1. amorphous InGaZnO4 of low density (5.53 g/cm³), In atom (neighbours O at 2.14, 2.16, 2.20, 2.25 and 2.45 Å; H at 1.80 Å; nearest metal Ga at 3.10 Å; 1.8 Å from the defect) at an O vacancy holding one H (charge -1; as H on metal; the missing O was bonded to 2 In and 1 Zn; nearest metals In at 2.0 Å, In at 2.1 Å, Zn at 2.7 Å, Zn at 3.5 Å and In at 3.6 Å): r2SCAN meta-GGA (remark: such values missed their lab check, which had only other elements; a learned potential made the glass; it may ionize in a larger cell; metals trap two of the electrons, and in HSE06 such forms are almost never as stable as charge +1) ¹¹⁵In quadrupolar coupling constant C_Q -237 MHz, electric-field-gradient (EFG) asymmetry η 0.58
2. Y on S's site in free-standing monolayer 2H-MoS2: HSE06 hybrid DFT (remark: such sites, shapes and spins missed their lab check) net spin magnetic moment (q = +1) 2 μB, nearest-neighbor Y–Mo distance in charge state +1 2.97 Å, Bader partial charge on the Y atom, cell charge +1 1.74 e, net spin magnetic moment (q = 0) 1 μB, nearest-neighbor Y–Mo distance in charge state 0 2.85 Å, Bader partial charge on the Y atom, cell charge 0 1.65 e